Computed values

DFT (r2SCAN) gives the (100) surface of LaPt4Au (F-43m) a specific surface energy of 1.55 J/m^2.

r2SCAN+U+rVV10 gives a monoclinic copper niobium oxide CuNbO₃(2 0 1) slab (No. 12) a specific surface energy of 0.96 J/m^2.

DFT (r2SCAN) predicts that the (201) surface of LiSrLa3ZnSb2O12 (P21) has a specific surface energy of 1.13 J/m^2.

DFT (r2SCAN) gives a monoclinic AlMg₂CaSrLiN₄(1 0 1) slab (No. 10) a specific surface energy of 0.93 J/m^2.

r2SCAN+rVV10 gives a hexagonal zirconium telluride ZrTe₂(0001) slab (No. 186) a specific surface energy of 0.16 J/m^2.

DFT (r2SCAN) gives the (1 0 0) facet of tetragonal LuTi₂Ni₄Pd₅ intermetallic (No. 123) (non-spin-polarized) a specific surface energy of 2.10 J/m^2.

DFT (r2SCAN) predicts that a cubic titanium iridium platinum nitride Ti₇Ir₆Pt₃N₃(2 1 0) slab (No. 221) has a specific surface energy of 2.42 J/m^2.

DFT (r2SCAN) predicts that the (0 1 0) facet of orthorhombic Ta₃W intermetallic (No. 71) has a specific surface energy of 2.82 J/m^2.